| crystal | space group | system | theory | remark | result | experiment |
|---|---|---|---|---|---|---|
| SrLa2TaS6Cl | P2_1 | substitutional Ca impurity at the La site | r²SCAN, against HSE06's band edges | - | defect's donor level, below the conduction-band bottom 1.61 eV; defect's acceptor level, above the valence-band top 0.94 eV; defect's deepest level, from the nearer band edge 0.94 eV; peak energy of the acceptor's emission 1.31 eV; defect's classical barrier to capture 0.71 eV | - |
| (31-2) Ti2GaAl4Ge surface | C2/m | - | DFT-r2SCAN | - | surface energy 1.44 J/m² | - |
| (100) L10 PdAg surface | - | - | r²SCAN+rVV10 | - | surface energy 1.73 J/m² | - |
| Mn2AlO6 | P4_2/mnm | - | DFT-r2SCAN | - | density 4.75 g/cm³; energy above competing phases 78 meV/atom; cohesive energy 5.19 eV/atom; states at Fermi level 0.44 per eV per atom | - |
| BaCuSi2O6 | I4/mmm | - | r²SCAN+U | - | net moment 0.00 μB per atom | - |
| (10-11) HgXe35 surface | P-6m2 | - | r²SCAN+rVV10 | - | surface energy 0.07 J/m² | - |
| TiAl2Ge | I-4m2 | - | DFT (LDA) | - | volume 14.8 Å³ per atom | - |
| NiCr2O4 | Imma | - | r²SCAN+U | - | overpotential of oxygen evolution 0.78 V; free energy of the step from OH to O 2.01 eV; free energy of adsorbed OH 0.63 eV | - |
| Ir | P-3m1 | - | DFT-r2SCAN | - | bulk modulus 379 GPa | Ir (fcc, Fm-3m): bulk modulus 360 GPa |
| ScNiAs | Pnma | - | DFT-r2SCAN | - | bulk modulus 138 GPa | - |
| Hf3Zr2Hg2C2N2 | R-3m | - | DFT-r2SCAN | - | net moment 0.00 μB per atom | - |
| FeRh2S4 | Fd-3m | (310) surface | HSE06, as a correction to r²SCAN+rVV10 | a learned potential puts a cut that couldn't be used 0.10 J/m² lower | ionisation energy by HSE06 6.84 eV; electron affinity by HSE06 at the most stable face 5.40 eV | - |
| Cs2Sc6S9 | P-31m | - | r²SCAN+rVV10 | - | energy of formation -2.10 eV per atom | - |
| CaYAlHfO6 | P-1 | - | DFT-r2SCAN | - | bulk modulus 193 GPa | - |
| CeBiHf6Si8O32 | I-4 | - | DFT-HSE06 | - | computed band gap 1.01 eV | - |
| (010) Al5As3S3 surface | Pna2_1 | - | r²SCAN+rVV10 | - | ionization potential 6.19 eV | - |